Simulation summary

Formula  Case  Theory  Remark  Result
amorphous LaAlO3  reaction La-O + NH3 → La-NH2 + H-O of one molecule with one La-O bond, at one 2.59 Å bond picked as typical, with the attacked La bonded to 7 O, and the leaving O to 1 Al and 3 La at angles of 92°, 99° and 102° to the bond, before the molecule comes  r2SCAN+rVV10  a learned potential made the glass  net Bader charge of the lanthanum atom under attack 2.17 e; partial charge (Bader) on the leaving O -1.50 e
the gas-phase reaction Hf(N(CH3)2)3Cp + SiH3NHSiH3 → Hf(N(SiH3)2)(N(CH3)2)3 + CpH  second reactant: a molecular model of an imide bridge; surface modeled: silicon nitride  PBE0-D3(BJ)//ωB97X-D3(BJ)  not checked against measurements  activation enthalpy ΔH‡ at 298 K for the singlet pathway from isolated reactants 84.0 kJ mol⁻¹
a-Ta<sub>2</sub>O<sub>5</sub> (4.7 OH/nm²)  reaction O-H* + Ru(EtCp)2 → O-Ru(EtCp)* + EtCpH (Ru(EtCp)2 = bis(ethylcyclopentadienyl)ruthenium) at a full inhibitor layer of acetylacetone (enol) (bound by Hacac + OH* → C5H7O2* + H2O; 3.1 per nm²), at a gas pressure of 10 Pa, in a 1.27 nm² simulation cell  transition-state theory on optB88-vdW//r2SCAN+rVV10  not checked against measurements; no saddle was found; one patch of a glass that a learned potential made; the products lie above the transition state; the slab has a lower form; with estimated vibrations  base-10 logarithm of the reactive sticking coefficient, 250 °C -12.8
hexagonal germanium oxide  H interstitial defect, ground-state configuration along the migration path  r²SCAN  a rival form or path lies close; not checked against measurements  Ω<sub>rel</sub> for q = +1 with E<sub>F</sub> at the valence-band maximum -1.1 Å^3; charge-state +1 relaxation volume, Fermi level pinned to the conduction band edge 5.5 Å^3